Calculated properties

| Formula | Symmetry | System | Method | Remark | Distance from the Er atom to its nearest neighbour, O (charge +1) [Å] | Displacement of the Er atom from the lattice site (charge +1) [Å] | Distance from the Er atom to its nearest neighbour, O (charge 0) [Å] | Displacement of the Er atom from the lattice site (charge 0) [Å] |
|---|---|---|---|---|---|---|---|---|
| tetragonal BaTiO3 | P4mm | Er atom occupying a Ba lattice site (Er_Ba) | DD-RSH-CAM | the perfect host is probably unstable at 0 K | 2.27 | 0.56 | 2.25 | 0.57 |